Calculated properties

compound	case	functional	remark	result
α-cristobalite SiO2(101) with 4.9 single silanols per nm²	band of the Hf-Cl stretch of Cl bonded to Hf (2 modes per cell) at the reacting site after the step O-HfCl3* + MeNH2 → O-HfCl2(NHMe)* + HCl (earlier: HfCl4 binds at O-H and loses Cl as HCl), 1.6 nm² cell	r2SCAN+rVV10	the product may have lower forms	mean bond length ⟨r⟩ of the stretching bonds 2.365 Å; Cartesian interatomic force constant along the bond 12.0 eV/Å²
InGaZnO4 (space group R3m) doped with 1.4×10²¹ cm⁻³ B on 11.1% of the In sites	crystalline, separate Ga and Zn layers, periodic dopants (q = 0, site sym. m), undoped r2SCAN cell, w/o SOC	TASK on r2SCAN geometries	not checked against measurements; another form is close in energy, and other methods may prefer it	number of mobile carriers per dopant in the bands of the host 0.00
bare zinc-blende ZnS(110)	etch step *Zn + *SH + HBr(g) → *Zn-Br + H2S(g) (HBr turning SH into H2S; once the site has reacted with 1 HBr), 1.22 nm² cell	HSE06-D3(BJ)//r2SCAN+rVV10	not checked against measurements	ΔE_ads before reaction (negative if bound) -0.69 eV; ΔE (separated reactants → separated products) -0.24 eV; energy change from the separated reactants to the products as adsorbed, desorption not included -1.31 eV; desorption energy of the volatile product 1.07 eV
amorphous InGaO_x (In/Ga = 2/1)	In atom (bonded to 6 O; 3.94 Å from the defect) at an O vacancy holding two H (charge +2; as one H on metal and a hydroxyl; the missing O was bonded to 2 In and 2 Ga; nearest metals Ga at 1.9 Å, In at 2.2 Å, In at 2.3 Å, Ga at 3.3 Å and Ga at 3.5 Å)	r²SCAN	not checked against measurements; a learned potential made the glass; without the cell's charged background, about 0.2 eV higher per unit of positive charge; with the core hole its sign may differ	initial-state contribution to the In 1s binding energy shift from the average over In atoms in the defect-free film -0.04 eV; initial-state indium 1s core-electron binding energy minus that of the same atom without the defect 0.05 eV
monoclinic hafnium oxide	fluorine substitutional on oxygen paired with an indium substitutional on hafnium, charge +1, spin 1/2, on the O site with 3 Hf at a mean 2.08 Å, about C1 symmetry, nucleus: O with 2 Hf at 2.14 to 2.26 Å and 1 In at 2.20 Å, with the most spin	HSE06	-	¹⁷O A-tensor eigenvalue of smallest magnitude 75.9 MHz; principal component of A(¹⁷O) with the second-largest magnitude 77.1 MHz; ¹⁷O principal hyperfine coupling constant (largest in magnitude) -295 MHz; core-polarization contribution to the ¹⁷O isotropic hyperfine coupling constant 105 MHz
reaction Rh(hfac)(CO)2(g) + 1/2 N2H4(g) → Rh(s) + 2 CF3CHO(g) + HCN(g) + 2 CO(g)	hfac: hexafluoroacetylacetonate	optB88-vdW//rev-vdW-DF2	this method missed its lab check, putting depositions too far uphill	electronic reaction energy ΔE_r 3.19 eV; free energy change of the reaction at 200 °C, 1 bar of each gas 0.05 eV; free energy change of the reaction at 300 °C, 1 bar of each gas -0.54 eV; free energy change of the reaction at 400 °C, 1 bar of each gas -1.11 eV
Ge_Al at the Σ3 (111)[1-10] STGB in CsCl-type RuAl	Γ = 1/0.62 atoms/nm²	r²SCAN	not checked against measurements; the fracture surfaces are metastable	Rice-Wang ΔW_sep per solute, no solute migration to a better surface site after cleavage (< 0 embrittling) -0.58 eV; change in work of separation per unit area (solute left in its as-cleaved position) -0.15 J/m2; free-surface segregation energy ΔE_seg^FS in RuAl, relative to the solute on a substitutional bulk site, with the solute where cleavage leaves it (negative = segregation favored) -0.59 eV
amorphous In-Zn oxide (In:Zn = 2:1)	O atom (neighbours In at 2.10 Å (which has 5 O), In at 2.12 Å (4 O), Zn at 2.18 Å (4 O), In at 2.27 Å (5 O); 2.89 Å from the defect) at an O vacancy (charge 0; the missing O was bonded to 3 In and 1 Zn; nearest metals In at 1.2 Å, In at 2.2 Å, In at 2.4 Å, Zn at 2.6 Å and In at 3.6 Å), 1 eV broadening, energy scale calibrated to ZnO's measured peak	r2SCAN with a full core hole	not checked against measurements; a learned potential made the glass; it may ionize in a larger cell	oxygen K-edge photoabsorption cross section at peak 1 of 3 1.07 Mb; O K-edge absorption cross section at the 2nd of 3 peaks 0.66 Mb; O K-edge XANES peak cross-section (peak 3 of 3) 0.35 Mb
silicon-rich a-SiN:H ([H] = 13 at.%, cell composition Si52N56H16)	reaction Si-H + H2 → Si-H + H2 of one molecule with one Si-H bond, lowest value found among bonds of this type	r2SCAN+rVV10	barely checked against measurements; the glass is a bond-switching model; probably about 0.2 eV too low, to judge by coupled cluster on molecules	energy of the transition state with respect to the separated reactants (free molecule and glass) 1.80 eV
gaseous RuF(CO)2	name: dicarbonylfluororuthenium	G0W0@ωB97X-D3(BJ)//ωB97X-D3(BJ)	not checked against measurements	IE of occupied level 7, numbered from the top with degenerate levels merged 14.0 eV; IE of occupied level 8, numbered from the top with degenerate levels merged 16.0 eV; IE of occupied level 9, numbered from the top with degenerate levels merged 16.4 eV; IE of occupied level 10, numbered from the top with degenerate levels merged 16.7 eV; IE of occupied level 11, numbered from the top with degenerate levels merged 17.1 eV; IE of occupied level 12, numbered from the top with degenerate levels merged 19.6 eV
Sc-doped rocksalt ZnO with Sc on 12.5% of cation sites and charge-compensating cation vacancies on 6.25%	0 GPa, Zn39Sc6O48 quasirandom supercell, single configuration	LDA	-	lattice parameter a 4.234 Å
Cu(111) with no preadsorbed species	band of the S-C stretch of CH2 bonded to C and S (one mode per cell) at the reacting site after the step EtSH → SEt* + H* (EtSH dissociates at a bond to H), lateral cell size 0.9 nm²	r2SCAN+rVV10	the product may have lower forms	mean bond length ⟨r⟩ of the stretching bonds 1.855 Å; Cartesian interatomic force constant along the bond 8.2 eV/Å²